Calculated properties

When In2GaN2As [Imm2, #44] is calculated with PET-OMAD-S (machine-learned potential), the elastic Debye temperature is 321.0 K.
When Ti2CN [P4/mmm, #123] is calculated with GGA-PBE, the elastic Debye temperature is 955.8 K.
When FeS2 [Pnnm, #58] (on the lattice of FeSe2) is calculated with GGA-PBEsol, the elastic Debye temperature is 554.8 K. Experiment gives unstrained FeS2 (phase not stated) a Debye temperature of 645 K (calorimetric, low-temperature limit).
We ran GGA-PBEsol on Al3AsSb2 [P3m1, #156] and found that its elastic Debye temperature is 301.8 K.
We ran GGA-PBE on TlGaF4 [I-4m2, #119] and found that its elastic Debye temperature is 127.2 K.
We ran LDA on NiAg [P-6m2, #187] and found that its elastic Debye temperature is 336.9 K.
When CrFeNi2 [Pmmm, #47] is calculated with MACE-MPA-0 (machine-learned potential), the elastic Debye temperature is 522.4 K.
We ran GGA-PBEsol on GaAlSb2 [P-4m2] and found that its elastic Debye temperature is 267.6 K.
When Li2NiSiO4 [Fmm2, #42] is calculated with rigid-ion Morse (force field) (remark: doubtful: it relaxed to a cell whose proportions differ from the given one's by over 8%), the elastic Debye temperature is 575.4 K.
We ran GFN1-xTB (tight binding) on PbSe [P6_3/mmc, #194] and found that its elastic Debye temperature is 233.4 K. In experiments on PbSe (Fm-3m), the Debye temperature is 138 K (200 K, calorimetric).
When Al3As2Sb [Imm2, #44] is calculated with PET-OMat-S (machine-learned potential), the elastic Debye temperature is 342.6 K.
We ran r²SCAN on YSc2InN4 [P2/m, #10] and found that its elastic Debye temperature is 667.2 K.